DFT results

Crystal & Space group & System & Functional & Result \\
\hline
Cu2Ni3La & P6/mmm, No. 191 & - & HSE12s & density of states within about 0.4 eV of the Fermi level 0.347 states/eV per atom \\
MoIr3 & P63/mmc & Ta substituting for Mo, 1 in 6 & HSE06 hybrid DFT & density of states within about 0.4 eV of the Fermi level 0.447 states/eV per atom \\
V12NiSi3 & Pmmm & neutral Si vacancy (site 2 of 2), 32-atom cell & r2SCAN meta-GGA & density of states within about 0.4 eV of the Fermi level 1.114 states/eV per atom \\
SnAu8 & I4/mmm, No. 139 & - & MS-B86bl & density of states within about 0.4 eV of the Fermi level 0.332 states/eV per atom \\
Mg2LaAg & F-43m & K substituting for La, 1 in 8 & r2SCAN meta-GGA & density of states within about 0.4 eV of the Fermi level 0.615 states/eV per atom \\
BiPt2Se3 & R-3m, No. 166 & - & GAM & density of states within about 0.4 eV of the Fermi level 0.468 states/eV per atom \\
La2Ru2SnSi & P4mm & - & r²SCAN+SOC & density of states within about 0.4 eV of the Fermi level 0.688 states/eV per atom \\
Al2B3As3Sb2 & C2 & - & HSE12 & density of states within about 0.4 eV of the Fermi level 0.015 states/eV per atom \\
Sr2HfAlO6 & Fm-3m & Zr substituting for Sr, 1 in 8 & GGA-PBEsol & density of states within about 0.4 eV of the Fermi level 0.468 states/eV per atom \\
A15 Mo3Al & Pm-3n & - & r²SCAN+D3(BJ) & density of states within about 0.4 eV of the Fermi level 0.417 states/eV per atom \\
AuAgPt8 & P2/m, No. 10 & - & r2SCAN meta-GGA & density of states within about 0.4 eV of the Fermi level 1.168 states/eV per atom; shear modulus (Hill average) 53.84 GPa; Young's modulus (Hill average) 150.1 GPa; energy of mixing from Pt4Ag and Pt4Au in the R-3m structure -6.981 meV/atom; Poisson's ratio (Hill average) 0.394; longitudinal speed of sound in a polycrystal 3.938 km/s \\
LTO CuLa2O4 & - & - & BEEF-vdW & density of states within about 0.4 eV of the Fermi level 0.149 states/eV per atom \\
Ni2PdPtSi2 & P4mm, No. 99 & - & TASK & density of states within about 0.4 eV of the Fermi level 0.181 states/eV per atom \\
lacunar spinel AlMo4S8 & F-43m, No. 216 & In-on-Mo substitution, 1 out of 8 & AM05 & density of states within about 0.4 eV of the Fermi level 0.304 states/eV per atom; net spin moment of the cell 0.001 μB; largest spin moment on one atom 0.001 μB \\
Ni2Hf2Si3 & P21/m, No. 11 & - & r2SCAN meta-GGA & density of states within about 0.4 eV of the Fermi level 0.386 states/eV per atom \\
PdRb2F5 & P4/mmm, No. 123 & - & DFT-LDA & density of states within about 0.4 eV of the Fermi level 0.080 states/eV per atom \\